{"compound": "monoclinic intermetallic Y₅Co₂", "space_group": "C2/c", "method": "DFT-r2SCAN", "largest on-site spin moment (sphere-integrated) [Bohr magnetons]": 0.94, "energy of the lowest competing magnetic order relative to the lowest altermagnetic order [meV per magnetic atom]": -10}
{"compound": "Y5Al", "space_group": "C2/m", "method": "DFT-r2SCAN", "largest on-site spin moment (sphere-integrated) [Bohr magnetons]": 0.30}
{"compound": "Sc4Co3Ag", "space_group": "P4/mmm", "method": "DFT-r2SCAN", "largest on-site spin moment (sphere-integrated) [Bohr magnetons]": 1.27}
{"compound": "cubic MnGeF₆", "space_group": "Fm3̄m", "method": "r2SCAN+U", "largest on-site spin moment (sphere-integrated) [Bohr magnetons]": 4.28}
{"compound": "Tl2NbBr2Cl4", "space_group": "C2/m", "method": "r2SCAN+rVV10", "largest on-site spin moment (sphere-integrated) [Bohr magnetons]": 0.61}
{"compound": "cubic intermetallic ZrFe", "space_group": "Pm3̄m", "method": "DFT-r2SCAN", "largest on-site spin moment (sphere-integrated) [Bohr magnetons]": 1.48}
{"compound": "monoclinic intermetallic V₅Ni₂Rh₅", "space_group": "C2/m", "method": "DFT-r2SCAN", "largest on-site spin moment (sphere-integrated) [Bohr magnetons]": 0.42}
{"compound": "rhombohedral sodium barium osmium oxide NaBa₃OsO₆", "space_group": "R3̄c", "method": "DFT-r2SCAN", "largest on-site spin moment (sphere-integrated) [Bohr magnetons]": 1.36, "average spin splitting within 1 eV below the valence band maximum [eV]": 0.004, "mean spin splitting ⟨ΔEs⟩ of the empty bands (lowest 1 eV) [eV]": 0.006, "energy of the lowest competing magnetic order relative to the lowest altermagnetic order [meV per magnetic atom]": 6.9}